DFT results

## Ga3I6InNa2 [C2/m]
r²SCAN+rVV10 results
average Bader charge of Na: 0.87 e
average Bader charge of In: 0.62 e
average Bader charge of Ga: 0.56 e
average Bader charge of I: -0.67 e

## C7H12O2 [P21]
r²SCAN + SOC results
spin splitting ΔE_VB: 0.00 meV
spin splitting of the conduction band: 1 meV

## Er3Na3S8Te [R-3m]
r²SCAN results
effective mass of electrons in the (001) plane: 0.38 m₀
effective electron mass in the c direction: 1.1 m₀

## FeNbNiRu [Pmmm]
r²SCAN results
net spin moment: 0.7 μB per atom